The (11-20) surface of KPF6 [R-3] (14.6 Å film) was studied in HSE06 hybrid DFT (remark: doubtful), where its surface energy σ equals 0.08 J m-2.
Within PET-MAD-S 1.6 (machine-learned potential), niobium at the molybdenum position (Nb_Mo) in monoclinic Hg2Mo2O7 [#13] (sublattice concentration 1/8) is found to have a substitution energy E_sub of -1.33 eV.
Zirconium at the ruthenium position (Zr_Ru) in FeSi-type RuGe (sublattice concentration 1/16) was studied in r2SCAN meta-GGA (remark: doubtful), where its total spin magnetic moment of the cell equals 2 μ_B and its max. atomic spin moment m_s equals 0.352 μ_B.
A neutral Y vacancy (site 2 of 2) in La12Y3Sc [P4/mmm] (32-atom cell, from the pure elements) was studied in SG4 (remark: doubtful: it includes the strain energy of another functional's geometry), where its defect formation enthalpy ΔH_f equals 1.83 eV.
Nickel at the copper position (Ni_Cu) in hexagonal BaCuSn [#194] (sublattice concentration 1/8) was studied in r2SCAN+rVV10, where its electronic density of states near the Fermi level (within about 0.4 eV) equals 0.710 states/eV per atom.
wolframite InTaO4 [#13] was studied in RS-DDH, where its calculated largest gap near E_F equals 5.848 eV and its calculated occupied-unoccupied gap equals 5.848 eV.
monoclinic ZrTiV2Mo4N8 [#12] was studied in vdW-DF3-opt1 (remark: doubtful: it includes the strain energy of another functional's geometry), where its formation energy from the elements equals -1.09 eV atom⁻¹.
Within HSE06 hybrid DFT, a neutral vanadium-site vacancy (v_V) (8-fold site) in hexagonal Ta3V7Ge6 [#189] (32-site supercell, all Δμ = 0 relative to the elemental phases) (remark: doubtful: it includes the strain energy of another functional's geometry) is found to have a defect formation enthalpy ΔH_f of 2.35 eV.
Within HSE06 hybrid DFT, the (110) surface of BaMg3 [Fm-3m] (22.0 Å film) is found to have an electronic density of states near the Fermi level (within about 0.2 eV) of 0.597 states/eV per atom.
Within N12, a freestanding sheet of Ta2CS2 is found to have an electronic density of states near the Fermi level (within about 0.4 eV) of 0.274 states/eV per atom.
Within r2SCAN meta-GGA, the (101) surface plane of tetragonal NbAu4 [#139] (8.6-Å-thick slab) is found to have a surface energy σ of 1.41 J m-2.
Mn2RhAuSb2 [P-4m2] was studied in DFT (PBEsol), where its total magnetic moment per atom equals 1.34 Bohr magnetons per atom.
Within DFT (PBEsol), tetragonal MoNi14Ge [#123] is found to have a unit-cell edge length a of 4.982 Å and a unit cell dimension c of 6.954 Å.
The (110) surface plane of monoclinic Lu2Zr2O7 [#12] (10.9-Å-thick slab) was studied in HISS, where its calculated band gap equals 5.75 eV.
monoclinic SrOsO3 [#12] was studied in DFT (PBEsol), where its electronic density of states near the Fermi level (within about 0.2 eV) equals 0.315 states/eV per atom, its G_VRH equals 41.03 GPa, its Hill-averaged Young's modulus equals 107.2 GPa, its polycrystalline Poisson's ratio ν (Hill average) equals 0.307, its speed of sound (longitudinal, polycrystalline) equals 4.527 km s⁻¹ and its v_t (polycrystal) equals 2.390 km s⁻¹.
A neutral rhodium-site vacancy (V_Rh) in monoclinic La3Rh2Pt7 [#12] (supercell size: 36 atoms) was studied in r2SCAN meta-GGA, where its mean radial displacement of the defect's first coordination shell (positive outward) equals -0.007 Å and its largest displacement magnitude among host-lattice atoms equals 0.145 Å.
Ruthenium at the silicon position (Ru_Si) in chalcopyrite MgSiP2 (sublattice concentration 1/10) was studied in HSE06 hybrid DFT, where its substitution energy E_sub equals 1.34 eV.
A (100) surface slab of RuRh4Pt4 (~8 Å thick, indexed on the ordered crystal's axes) was studied in DFT (PBEsol), where its unit-cell edge length a equals 3.828 Å, its b equals 8.158 Å, its avg. NN distance r_NN equals 2.600 Å and its height difference Δz between the highest and lowest atoms equals 6.552 Å.
Within DFT (PBEsol), a neutral S vacancy in SrCaSSe [R3m] (28-atom cell, from the pure elements) is found to have a defect formation enthalpy ΔH_f of 4.84 eV.
Within HSE06 hybrid DFT, monoclinic Mg2Cd3STe4 [#8] is found to have a calculated largest gap near E_F of 1.772 eV and a calculated occupied-unoccupied gap of 1.772 eV.
Within DFT (PBEsol), a neutral Ti-on-Hf antisite in HfTi4N4 [I4/m] (36-atom cell, from the pure elements) is found to have a defect formation enthalpy ΔH_f of -0.25 eV.
Within HSE06 hybrid DFT, the (010) surface plane of monoclinic BaCF [#12] (10.8-Å-thick slab) is found to have a calculated direct band gap of 4.118 eV.
Within MACE-MPA-0 (machine-learned potential), SnCdSTe [Pmmn] is found to have a volume of 26.9 Å3/atom.
Sr substituting for Y (next to 1 Ni and 6 Pt) in Y3Pt2Ni [P21/m] (1 in 12) was studied in BEEF-vdW, where its electronic density of states near the Fermi level (within about 0.4 eV) equals 0.646 states/eV per atom.
Within PET-OMat-S+D3(BJ) (machine-learned potential), Ca2MgSe3 [Immm] is found to have a lowest zone-center optical phonon frequency (negative if imaginary) of 94.49 1/cm.
Lutetium at the hafnium position (Lu_Hf) (site 1 of 2) in trigonal Hf2Ti2S5Se3 [#156] (sublattice concentration 1/8) was studied in r2SCAN+D3(BJ), where its unit-cell edge length a equals 3.579 Å, its unit cell dimension c equals 23.56 Å, its mean dopant–neighbour distance over the 6 closest atoms equals 2.651 Å and its volumetric strain based on volume per atom equals -0.031 %.
Within r2SCAN meta-GGA, the (11-20) surface plane of rhombohedral SnGe3 [#160] (4.2 Å slab, dangling bonds saturated with H) is found to have a surface energy referenced to the bulk and molecular H2 of 0.328 J m-2.
A neutral gold-site vacancy (V_Au) in orthorhombic Ni5AuSn2 [#40] (48-site supercell, all Δμ = 0 relative to the elemental phases) was studied in r2SCAN meta-GGA, where its defect formation enthalpy ΔH_f equals 0.09 eV.
Within r2SCAN meta-GGA, a neutral tin-site vacancy (V_Sn) (site 3 of 6) in monoclinic Sn3GeSi [#8] (supercell size: 30 atoms) is found to have a mean radial displacement of the defect's first coordination shell (positive outward) of -0.329 Å and a largest displacement magnitude among host-lattice atoms of 0.426 Å.
Within r2SCAN meta-GGA, the (010) surface of WCrO4 [Cmmm] (6.7 Å film) (remark: not the ground state) is found to have a surface energy σ of 0.95 J m-2.
Ga substituting for Co in Ru3CoAl4 [P4/mmm] (1 in 4) was studied in DFT-LDA (remark: doubtful: it includes the strain energy of another functional's geometry), where its substitution energy E_sub equals 0.82 eV.
Within HSE06 hybrid DFT, the (110) surface plane of tetragonal Mg2ZnN2 [#139] (8.8-Å-thick slab) is found to have an avg. NN distance r_NN of 1.955 Å, a film thickness measured between the outermost atomic centers of 7.103 Å and a shortest interatomic contact of 1.834 Å.